Computed values

| formula | system | functional | remark | Ta 4f core-level shift relative to the same atom in the defect-free structure [eV] |
|---|---|---|---|---|
| TaN(001)–amorphous HfO2–TaN(001) junction with O added at an areal density of 4.8 nm⁻² | Ta atom (bonded to 2 O at 1.97 to 2.10 Å and 4 N at 2.00 to 2.16 Å; bonded to the added N; 0.6 Å outside the electrode's outer plane) at interstitial N (1.6 Å into the amorphous HfO2 from the electrode's outer plane) in a stack | r²SCAN ΔSCF | atoms' shifts narrowly missed their lab check; one small model of the interface; the stack has a lower, rebuilt form; includes a wider rearrangement of the stack | -0.49 |